Computed values

Compound	Symmetry	Theory	Shear modulus μ [GPa]	Young's modulus (Y) [GPa]
MgScInSe4	Imma	r²SCAN+rVV10	21	57
Li<sub>4</sub>CaIn<sub>2</sub>GeTe<sub>4</sub>S<sub>4</sub>	P-42m	r²SCAN	13	35
K<sub>2</sub>S<sub>2</sub>	P-62m	r²SCAN+rVV10	11	28
RbSc<sub>4</sub>S<sub>6</sub>	C2/m	r²SCAN	34	85
Ca5Cu2Ga2As4S2	P63mc	r²SCAN+rVV10	47	114
Cu<sub>3</sub>NbO<sub>4</sub>	I23	r²SCAN+U	17	47
La<sub>2</sub>Al<sub>2</sub>B<sub>9</sub>	I4/mmm	GGA-PBEsol	94	232
TiTa<sub>3</sub>Ni<sub>2</sub>	Fmm2	r²SCAN	62.4	170
Ba<sub>2</sub>Fe<sub>2</sub>GeO<sub>7</sub>	P2<sub>1</sub>2<sub>1</sub>2<sub>1</sub>	r²SCAN+U	34	90
Na2ZrSn2O7	P-1	r²SCAN+rVV10	35	91
Ti<sub>4</sub>MoN<sub>5</sub>	I4/m	r²SCAN	173	437
ThGeTe	I4/mmm	r²SCAN	46	115
AgCdVO4	Pnma	r²SCAN	32	86
Er<sub>4</sub>Ir<sub>3</sub>Pt<sub>9</sub>	Pm-3m	r²SCAN	97	251
Ti2Ag2C	R-3m	r²SCAN	67	170
GaReO<sub>5</sub>	P2<sub>1</sub>2<sub>1</sub>2<sub>1</sub>	r²SCAN	9	19
Nb<sub>5</sub>S<sub>4</sub>	I4/m	r²SCAN	66	171
CsSr<sub>2</sub>LaMg<sub>8</sub>Al<sub>8</sub>N<sub>16</sub>	I4/m	r²SCAN	84	209
Sn<sub>13</sub>Ge<sub>4</sub>	Fd-3m	r²SCAN	24	60
CsCuThSe2S	Cmcm	r²SCAN	21	51
Ir<sub>2</sub>InGa	P4/mmm	r²SCAN	82	217
TaRh<sub>4</sub>In<sub>3</sub>	Pmmn	GGA-PBEsol	71	191
KPdSn<sub>3</sub>	I4mm	r²SCAN	13	37
CsRa2Nb3O10	P4/mmm	r²SCAN	48	122
Mn<sub>5</sub>RhIr<sub>4</sub>Pd	P4/mmm	r²SCAN	126	315
EuGe2-type BaSi<sub>2</sub>	-	r²SCAN+rVV10	43	104
SiBCP	P3m1	r²SCAN	172	397
Al12O17	P63/mmc	r²SCAN	79	205
Ca<sub>16</sub>Hf<sub>15</sub>TeO<sub>48</sub>	P-1	GGA-PBEsol	93	235
AlGeTaO6	P42nm, no. 102	r²SCAN+rVV10	141	355
HfTi<sub>2</sub>TaC<sub>3</sub>N	R3m	r²SCAN	207	498
Cs<sub>2</sub>Rb<sub>2</sub>Ge<sub>4</sub>Nb<sub>2</sub>O<sub>15</sub>	C2	r²SCAN	24	62